Ba2Pd4GaSb3 (space group P-4m2)
functional: r²SCAN
mean Bader atomic volume of barium: 25.7 Å3
mean Bader atomic volume of palladium: 22.4 Å3
mean Bader atomic volume of gallium: 18.8 Å3
mean Bader atomic volume of antimony: 25.9 Å3

Fe3Ta2Ge (space group P63/mmc, #194)
functional: r²SCAN
mean Bader atomic volume of tantalum: 15.0 Å3
mean Bader atomic volume of iron: 12.2 Å3
mean Bader atomic volume of germanium: 15.3 Å3

V5S8 (space group P-1)
functional: r²SCAN
mean Bader atomic volume of vanadium: 9.3 Å3
mean Bader atomic volume of sulfur: 22.5 Å3

Bi3Te2S (space group P-3m1)
functional: r2SCAN+rVV10
mean Bader atomic volume of bismuth: 29.1 Å3
mean Bader atomic volume of tellurium: 40.2 Å3
mean Bader atomic volume of sulfur: 27.0 Å3

CuFeHfSc (space group P4mm, #99)
functional: r²SCAN
mean Bader atomic volume of scandium: 11.4 Å3
mean Bader atomic volume of hafnium: 14.8 Å3
mean Bader atomic volume of iron: 19.3 Å3
mean Bader atomic volume of copper: 20.0 Å3

NiCe2BaS5 (space group I4/mcm, #140)
functional: r²SCAN
mean Bader atomic volume of barium: 26.1 Å3
mean Bader atomic volume of cerium: 19.2 Å3
mean Bader atomic volume of nickel: 12.6 Å3
mean Bader atomic volume of sulfur: 26.3 Å3

NH4CaCl3 (space group Pmc21, #26)
functional: r²SCAN
mean Bader atomic volume of calcium: 13.0 Å3
mean Bader atomic volume of nitrogen: 16.6 Å3
mean Bader atomic volume of hydrogen: 3.2 Å3
mean Bader atomic volume of chlorine: 34.8 Å3

VFeZn (space group I4mm)
functional: r²SCAN
mean Bader atomic volume of vanadium: 11.1 Å3
mean Bader atomic volume of iron: 14.0 Å3
mean Bader atomic volume of zinc: 14.3 Å3

Nb2Se3 (space group P3m1)
functional: r2SCAN+rVV10
mean Bader atomic volume of niobium: 14.3 Å3
mean Bader atomic volume of selenium: 24.3 Å3

Rb2Pt(IO3)6 (space group R-3)
functional: r²SCAN
mean Bader atomic volume of rubidium: 24.6 Å3
mean Bader atomic volume of platinum: 12.4 Å3
mean Bader atomic volume of iodine: 16.6 Å3
mean Bader atomic volume of oxygen: 15.1 Å3

Pu2CeNaSe4 (space group P2/m, #10)
functional: r2SCAN+rVV10
mean Bader atomic volume of sodium: 9.2 Å3
mean Bader atomic volume of cerium: 21.9 Å3
mean Bader atomic volume of plutonium: 22.5 Å3
mean Bader atomic volume of selenium: 33.4 Å3

VMn3P4 (space group Pm)
functional: r²SCAN
mean Bader atomic volume of vanadium: 9.3 Å3
mean Bader atomic volume of manganese: 9.8 Å3
mean Bader atomic volume of phosphorus: 16.9 Å3

Ca3Ge2P4 (space group P21/c, #14)
functional: r²SCAN
mean Bader atomic volume of calcium: 14.1 Å3
mean Bader atomic volume of germanium: 16.7 Å3
mean Bader atomic volume of phosphorus: 32.1 Å3

InSc2Y (space group P4/mmm, #123)
functional: r²SCAN
mean Bader atomic volume of yttrium: 20.5 Å3
mean Bader atomic volume of scandium: 19.2 Å3
mean Bader atomic volume of indium: 41.8 Å3

Zn3Ru2La (space group P6/mmm, #191)
functional: r²SCAN
mean Bader atomic volume of lanthanum: 21.2 Å3
mean Bader atomic volume of ruthenium: 18.7 Å3
mean Bader atomic volume of zinc: 14.7 Å3

Zr2Zn3In3 (space group Pmmm)
functional: r²SCAN
mean Bader atomic volume of zirconium: 16.2 Å3
mean Bader atomic volume of zinc: 17.6 Å3
mean Bader atomic volume of indium: 22.3 Å3

Al16Fe7Zr6 (space group Fm-3m, #225)
functional: r²SCAN
mean Bader atomic volume of zirconium: 16.5 Å3
mean Bader atomic volume of iron: 23.1 Å3
mean Bader atomic volume of aluminum: 11.8 Å3

AgPt2Sr2 (space group Immm, #71)
functional: r²SCAN
mean Bader atomic volume of strontium: 19.0 Å3
mean Bader atomic volume of platinum: 28.7 Å3
mean Bader atomic volume of silver: 24.7 Å3

GaIrV (space group Cmcm, #63)
functional: r²SCAN
mean Bader atomic volume of vanadium: 10.1 Å3
mean Bader atomic volume of iridium: 19.6 Å3
mean Bader atomic volume of gallium: 11.8 Å3

C5H4N4O (space group C2/c, #15)
functional: r2SCAN+rVV10
mean Bader atomic volume of carbon: 9.2 Å3
mean Bader atomic volume of hydrogen: 4.7 Å3
mean Bader atomic volume of oxygen: 16.5 Å3
mean Bader atomic volume of nitrogen: 12.5 Å3

GaHfIr2 (space group I4/mmm, #139)
functional: r²SCAN
mean Bader atomic volume of iridium: 19.6 Å3
mean Bader atomic volume of hafnium: 11.4 Å3
mean Bader atomic volume of gallium: 11.7 Å3

Ag2CoLa3 (space group Cmmm, #65)
functional: r²SCAN
mean Bader atomic volume of lanthanum: 26.2 Å3
mean Bader atomic volume of cobalt: 23.1 Å3
mean Bader atomic volume of silver: 29.0 Å3

CeNa2K2O4 (space group C2/m, #12)
functional: r²SCAN
mean Bader atomic volume of potassium: 20.7 Å3
mean Bader atomic volume of sodium: 9.4 Å3
mean Bader atomic volume of cerium: 16.6 Å3
mean Bader atomic volume of oxygen: 19.0 Å3

YbLiF4 (space group I41/a, #88)
functional: r²SCAN
mean Bader atomic volume of lithium: 3.0 Å3
mean Bader atomic volume of ytterbium: 11.4 Å3
mean Bader atomic volume of fluorine: 13.7 Å3